First-principles data

With PBEsol, we obtain for monoclinic nickel tungstate ((100) in-plane biaxial strain of -3%) (remark: not the ground state) a lowest zone-center optical phonon frequency (negative if imaginary) of 103.3 cm^-1. With optB86b-vdW, we obtain for TiNi2 (space group Fd-3m) a lowest zone-center optical phonon frequency (negative if imaginary) of -42.46 cm^-1.